Calculated properties

## amorphous GaZnO_x (Ga/Zn = 1/1), Ga atom (bonded to 4 O; 3.17 Å from the defect) at interstitial H (charge -1; as a hydroxyl; nearest metals Zn at 2.4 Å, Ga at 2.4 Å, Zn at 2.4 Å, Zn at 2.6 Å and Ga at 3.2 Å)
r²SCAN results
remark: not checked against measurements; a learned potential made the glass; metals trap two of the electrons; includes a lasting rearrangement of the glass; without the cell's charged background, about 0.2 eV higher per unit of positive charge; with the core hole its sign may differ
initial-state contribution to the Ga 1s binding energy shift from the average over Ga atoms in the defect-free film: 0.13 eV
change in the atom's initial-state Ga 1s binding energy on introducing the defect: -0.04 eV

## 4H-carborundum, B–F complex (B$_{Si}$–F$_{i}$), 4H polytype, charge -1, spin 1/2, on the quasi-cubic site of Si, about C1 symmetry, nucleus: B with 1 F at 1.39 Å and 3 C at 1.71 to 1.72 Å, part of the defect, 3.22 Å from the atom with the most spin
DD-PBE0 on HSE06 geometries results
remark: this charge is never the stable one
isotropic ¹¹B hyperfine coupling constant: 2.95 MHz
A$_{dip}$(¹¹B) (A∥ = A$_{iso}$ + 2A_dip): 2.57 MHz
boron-11 quadrupole coupling constant (QCC): 1.32 MHz
atomic spin population (Voronoi partitioning): 0.014 electrons

## a free-standing (101) film of 8 cation layers cut from monoclinic (P21/c) ZrO2, with 2 H2O taken up on each face per 42 Å² cell
LDA on r2SCAN+rVV10 geometries results
remark: the same calculation in r2SCAN+rVV10 missed its lab check
γ$_{surf}$ (mean of both faces, relative to the crystal and free H2O at 0 K): 0.23 J m-2
ΔE per adsorbed H$_{2}$O with respect to the clean film (negative when adsorption is favored): -2.116 eV

## gas-phase dissociation Hf(OMe)4(PMe3)⁺ → Hf(OMe)3(PMe3)⁺ + OCH3
ωB97M-V//ωB97X-D3(BJ) results
remark: not checked against measurements
energy change on dissociation at 0 K: 1.52 eV

## (111) surface of iridium with 25% of its fcc hollows occupied by oxygen in a 2×2 superstructure, Cl atom (bonded to S; one of 2 alike) of intact adsorbed SOCl2, θ = 0.98 nm⁻²
r2SCAN ΔSCF on r2SCAN+rVV10 geometries results
remark: not checked against measurements; at best metastable, as a reacted form is lower
Cl 2p3/2 binding energy shift relative to Cl bonded to S in gas-phase SOCl$_{2}$ (work function of the adsorbate-free surface added): -2.81 eV
Cl 2p3/2 BE shift, initial-state part (adsorbate-free surface WF added, reference: Cl bonded to S in gas-phase SOCl$_{2}$): 0.18 eV
electronic relaxation part of the work-function-corrected chlorine 2p3/2 XPS shift vs. Cl attached to S in SOCl$_{2}$ vapour (Φ of the adsorbate-free surface added): -2.99 eV

## a-In–Ga–Zn–O with cation ratio In:Ga:Zn = 1:2:1, O atom (bonded to 3 Ga and 1 Zn; 3.58 Å from the defect) at interstitial H (charge +1; as a hydroxyl; nearest metals Ga at 2.3 Å, In at 2.6 Å, Ga at 2.8 Å, Ga at 2.8 Å and Ga at 2.9 Å)
r²SCAN results
remark: not checked against measurements; a learned potential made the glass; without the cell's charged background, about 0.2 eV higher per unit of positive charge; with the core hole its sign may differ
initial-state contribution to the O 1s binding energy shift from the average over O atoms in the defect-free film: 0.78 eV
change in the atom's initial-state O 1s binding energy on introducing the defect: 0.21 eV

## CC(O)CHC(C)O adsorbate on Al/Cu-terminated η2-CuAl(001) slab (axes b < c < a)
rev-vdW-DF2 results
shortest C–Cu bond length between adsorbate and surface: 1.91 Å
shortest C–Al bond length between adsorbate and surface: 1.95 Å
shortest O–Al bond length between adsorbate and surface: 1.81 Å
r$_{max}$(C–C), adsorbate-internal bonds: 1.50 Å
length of the longest C-O bond within the adsorbed species: 1.34 Å
C–H bond length in the adsorbate: 1.10 Å

## zinc blende gallium monophosphide (F-43m, #216), Zn–H complex (Zn$_{Ga}$–H$_{i}$), charge -1, spin 1/2, about Cs symmetry, nucleus: Zn with 4 P at 2.33 to 2.42 Å and 1 H at 2.44 Å, part of the defect, 3.89 Å from the atom with the most spin
HSE06 results
remark: this charge is never the stable one
⁶⁷Zn quadrupolar coupling constant C$_{Q}$: 12.5 MHz
EFG asymmetry parameter η: 0.41
atomic spin population (Voronoi partitioning): 0.034 electrons
N$_{s}$↑ − N$_{s}$↓ in the atom's PAW sphere: 0.008 electrons
p-orbital spin population in the atom's PAW sphere: 0.011 electrons
d-projected spin magnetization within the atom's PAW sphere: 0.002 electrons